Computed values

Q: What does SOGGA give for a phosphorus-on-selenium substitution (PSe) in PtSSe (R3̄m) (sublattice concentration 1/8)?
A: The computed highest occupied to lowest unoccupied eigenvalue gap is 0.000 eV.

Task: estimate the r²SCAN result for Ga substituting for Pt (next to 3 Pt and 3 Te) in Pt2Te3 (C2/m) (1 in 12).
Answer: substitution energy E_sub 0.88 eV